Calculated properties

Compound  Case  Functional  Remark  Result
melt-quenched amorphous InGaZnO4 (quench rate 3 K/ps)  O atom (bonded to 2 Ga and 2 Zn at 1.88 to 2.01 Å), defect-free, quenched sample 8  r2SCAN  such values missed their lab check; a learned potential made the glass  quadrupole coupling C_Q of ¹⁷O 2.84 MHz; field-gradient asymmetry η 0.77
a-InGaZnO (In:Ga:Zn = 4:1:1)  O atom (bonded to 2 Ga and 1 Zn; 3.63 Å from the defect) at interstitial H (charge -1; as H on metal; nearest metals Zn at 1.7 Å, Ga at 1.7 Å, Zn at 2.3 Å, Zn at 2.7 Å and Ga at 3.1 Å)  LAK on r2SCAN geometries  such values missed their lab check; a learned potential made the glass; usually not the lowest form at this charge  quadrupole coupling C_Q of ¹⁷O 5.12 MHz
a-InGaZnO (In:Ga:Zn = 3:1:1)  O atom (neighbours Zn at 1.93 Å (which has 4 O), Zn at 1.94 Å (4 O), Zn at 1.96 Å (4 O), In at 2.09 Å (5 O); 2.98 Å from the defect) at an O vacancy (charge +2; the missing O was bonded to 2 In and 2 Zn; nearest metals Zn at 2.2 Å, Zn at 2.7 Å, In at 2.9 Å, Ga at 3.1 Å and Ga at 3.1 Å)  LAK on r2SCAN geometries  such values missed their lab check; a learned potential made the glass  quadrupole coupling C_Q of ¹⁷O 2.49 MHz; field-gradient asymmetry η 0.30
a-GaZnO (Ga:Zn = 1:5)  O atom (bonded to 4 Zn; 2.76 Å from the defect) at an O vacancy (charge 0; the missing O was bonded to 4 Zn; nearest metals Zn at 1.4 Å, Zn at 1.9 Å, Zn at 1.9 Å, Ga at 3.3 Å and Zn at 3.5 Å)  LAK on r2SCAN geometries  such values missed their lab check; a learned potential made the glass  quadrupole coupling C_Q of ¹⁷O -2.56 MHz
amorphous-phase Ga2O3  O atom (bonded to 4 Ga; 3.53 Å from the defect) at an O vacancy holding one H (charge -1; as H on metal; the missing O was bonded to 3 Ga; nearest metals Ga at 1.3 Å, Ga at 1.6 Å, Ga at 2.6 Å, Ga at 3.5 Å and Ga at 3.5 Å)  HSE06 on r2SCAN geometries  such values missed their lab check; a learned potential made the glass; metals trap two of the electrons, and in HSE06 such forms are almost never as stable as charge +1  quadrupole coupling C_Q of ¹⁷O 2.94 MHz
a-InGaZnO (In:Ga:Zn = 3:1:2)  O atom (bonded to 3 In and 1 Zn at 1.99 to 2.31 Å), defect-free, quenched sample 1  r2SCAN with semicore states  such values missed their lab check; a learned potential made the glass  quadrupole coupling C_Q of ¹⁷O -1.43 MHz
a-InGaZnO (In:Ga:Zn = 1:1:2)  O atom (bonded to 2 In, 1 Ga and 1 Zn; to 2 In and 2 Zn without the defect; 3.55 Å from the defect) at interstitial H (charge -1; as a hydroxyl; nearest metals Zn at 2.4 Å, Zn at 2.5 Å, In at 2.7 Å, Zn at 2.8 Å and Zn at 3.3 Å)  HSE06 on r2SCAN geometries  such values missed their lab check; a learned potential made the glass; metals trap two of the electrons, and in HSE06 such forms are almost never as stable as charge +1; includes a lasting rearrangement of the glass  quadrupole coupling C_Q of ¹⁷O -1.14 MHz
a-InZnO (In:Zn = 1:2)  O atom (bonded to 2 In and 2 Zn at 1.98 to 2.36 Å), defect-free, quenched sample 1  HSE06 on r2SCAN geometries  such values missed their lab check; a learned potential made the glass  quadrupole coupling C_Q of ¹⁷O 2.33 MHz
a-InGaZnO (In:Ga:Zn = 4:2:3)  O atom (bonded to 2 In and 1 Zn; 3.22 Å from the defect) at an O vacancy holding one H (charge +1; as H on metal; the missing O was bonded to 1 In, 1 Ga and 1 Zn; nearest metals Ga at 1.8 Å, In at 2.1 Å, Zn at 2.4 Å, In at 3.2 Å and Zn at 3.3 Å)  r2SCAN  such values missed their lab check; a learned potential made the glass  quadrupole coupling C_Q of ¹⁷O 5.05 MHz; field-gradient asymmetry η 0.64
a-InGaZnO (In:Ga:Zn = 2:1:2)  O atom (bonded to 2 In and 1 Zn; 3.90 Å from the defect) at interstitial H (charge -1; as H on metal; nearest metals Ga at 1.7 Å, Ga at 1.8 Å, In at 2.7 Å, Zn at 3.0 Å and Ga at 3.3 Å)  HSE06 on r2SCAN geometries  such values missed their lab check; a learned potential made the glass; usually not the lowest form at this charge  quadrupole coupling C_Q of ¹⁷O -5.02 MHz
a-InGaZnO (In:Ga:Zn = 5:1:6)  O atom (bonded to 4 In; 2.90 Å from the defect) at interstitial H (charge +1; as a hydroxyl; nearest metals Zn at 2.5 Å, Zn at 2.6 Å, In at 2.7 Å, In at 3.0 Å and Zn at 3.3 Å)  HSE06 on r2SCAN geometries  such values missed their lab check; a learned potential made the glass  quadrupole coupling C_Q of ¹⁷O -2.53 MHz
amorphous In-Ga-Zn oxide (In:Ga:Zn = 10:1:1)  O atom (bonded to 2 In and 2 Zn at 1.98 to 2.14 Å), defect-free, quenched sample 4  HSE06 on r2SCAN geometries  such values missed their lab check; a learned potential made the glass  quadrupole coupling C_Q of ¹⁷O -1.82 MHz
a-InGaZnO (In:Ga:Zn = 5:1:3)  O atom (bonded to 2 In and 2 Zn; 3.29 Å from the defect) at an O vacancy holding two H (charge +2; as one H on metal and a hydroxyl; the missing O was bonded to 2 In and 1 Zn; nearest metals In at 2.0 Å, In at 2.1 Å, Zn at 2.3 Å, In at 3.2 Å and Zn at 3.3 Å)  HSE06 on r2SCAN geometries  such values missed their lab check; a learned potential made the glass  quadrupole coupling C_Q of ¹⁷O 2.45 MHz
a-InZnO (In:Zn = 1:5)  O atom (bonded to 1 In and 3 Zn; 2.39 Å from the defect) at interstitial H (charge +1; as a hydroxyl; nearest metals Zn at 2.3 Å, Zn at 2.4 Å, Zn at 2.4 Å, Zn at 2.5 Å and Zn at 2.9 Å)  HSE06 on r2SCAN geometries  such values missed their lab check; a learned potential made the glass; includes a lasting rearrangement of the glass  quadrupole coupling C_Q of ¹⁷O 1.72 MHz
a-InGaZnO (In:Ga:Zn = 3:2:1)  O atom (bonded to 1 In, 2 Ga and 1 Zn at 1.92 to 2.37 Å), defect-free, quenched sample 1  HSE06 on r2SCAN geometries  such values missed their lab check; a learned potential made the glass  quadrupole coupling C_Q of ¹⁷O 3.01 MHz
a-InGaZnO (In:Ga:Zn = 1:2:1)  O atom (of a hydroxyl; neighbours Zn at 2.02 Å (which has 5 O), Zn at 2.19 Å (4 O), In at 2.21 Å (5 O); H at 0.978 Å; 0.98 Å from the defect) at interstitial H (charge +1; as a hydroxyl; nearest metals Zn at 2.3 Å, Ga at 2.5 Å, In at 2.7 Å, Zn at 2.8 Å and Ga at 3.0 Å)  LAK on r2SCAN geometries  such values missed their lab check; a learned potential made the glass; includes a lasting rearrangement of the glass  quadrupole coupling C_Q of ¹⁷O -5.71 MHz; field-gradient asymmetry η 0.66
a-GaZnO (Ga:Zn = 1:2)  O atom (bonded to 2 Ga and 1 Zn; 3.54 Å from the defect) at interstitial H (charge +1; as a hydroxyl; nearest metals Ga at 2.4 Å, Zn at 2.4 Å, Zn at 2.4 Å, Zn at 2.7 Å and Zn at 2.9 Å)  r2SCAN  such values missed their lab check; a learned potential made the glass; includes a lasting rearrangement of the glass  quadrupole coupling C_Q of ¹⁷O 4.62 MHz; field-gradient asymmetry η 0.63
a-GaZnO (Ga:Zn = 5:1)  O atom (bonded to 3 Ga; 2.64 Å from the defect) at interstitial H (charge +1; as a hydroxyl; nearest metals Ga at 2.4 Å, Ga at 2.6 Å, Ga at 2.6 Å, Ga at 2.8 Å and Ga at 3.4 Å)  r2SCAN  such values missed their lab check; a learned potential made the glass; includes a lasting rearrangement of the glass  quadrupole coupling C_Q of ¹⁷O 5.07 MHz; field-gradient asymmetry η 0.39
a-InGaZnO (In:Ga:Zn = 1:1:4)  O atom (bonded to 1 Ga and 3 Zn; 3.92 Å from the defect) at interstitial H (charge -1; as a hydroxyl; nearest metals Zn at 2.3 Å, In at 2.6 Å, Ga at 2.7 Å, In at 2.8 Å and Ga at 2.8 Å)  r2SCAN  such values missed their lab check; a learned potential made the glass; it may ionize in a larger cell; metals trap two of the electrons, and in HSE06 such forms are almost never as stable as charge +1; the sign means little, as η is near 1  quadrupole coupling C_Q of ¹⁷O 3.38 MHz; field-gradient asymmetry η 0.98
amorphous In-Ga oxide (In:Ga = 1:1)  O atom (of a hydroxyl; neighbours Ga at 1.90 Å (which has 4 O), In at 2.28 Å (6 O), In at 2.56 Å (7 O); H at 0.979 Å; 0.98 Å from the defect) at interstitial H (charge +1; as a hydroxyl; nearest metals Ga at 2.4 Å, In at 2.7 Å, Ga at 3.0 Å, Ga at 3.0 Å and In at 3.1 Å)  r2SCAN  such values missed their lab check; a learned potential made the glass; the sign means little, as η is near 1  quadrupole coupling C_Q of ¹⁷O 5.99 MHz; field-gradient asymmetry η 1
a-InGaZnO (In:Ga:Zn = 2:1:1)  O atom (bonded to 3 In and 1 Ga; 2.88 Å from the defect) at an O vacancy (charge 0; the missing O was bonded to 3 In and 1 Zn; nearest metals In at 1.8 Å, In at 2.0 Å, Zn at 2.1 Å, In at 2.6 Å and Ga at 3.3 Å)  LAK on r2SCAN geometries  such values missed their lab check; a learned potential made the glass  quadrupole coupling C_Q of ¹⁷O 3.48 MHz
a-InGaZnO (In:Ga:Zn = 1:3:2)  O atom (bonded to 2 Ga and 1 Zn; 3.30 Å from the defect) at an O vacancy holding two H (charge +2; as one H on metal and a hydroxyl; the missing O was bonded to 1 Ga and 3 Zn; nearest metals Ga at 1.7 Å, Zn at 2.1 Å, Zn at 2.2 Å, Zn at 2.7 Å and Ga at 3.0 Å)  HSE06 on r2SCAN geometries  such values missed their lab check; a learned potential made the glass; includes a lasting rearrangement of the glass  quadrupole coupling C_Q of ¹⁷O 5.28 MHz
amorphous-phase In2O3  O atom (bonded to 4 In at 2.10 to 2.44 Å), defect-free, quenched sample 4  LAK on r2SCAN geometries  such values missed their lab check; a learned potential made the glass  quadrupole coupling C_Q of ¹⁷O -1.96 MHz
a-InGaO (In:Ga = 3:1)  O atom (bonded to 4 In; to 3 In without the defect; 3.96 Å from the defect) at an O vacancy (charge 0; the missing O was bonded to 4 In; nearest metals In at 1.9 Å, In at 2.1 Å, In at 2.3 Å, In at 3.0 Å and Ga at 3.2 Å)  HSE06 on r2SCAN geometries  such values missed their lab check; a learned potential made the glass; it may ionize in a larger cell  quadrupole coupling C_Q of ¹⁷O 3.50 MHz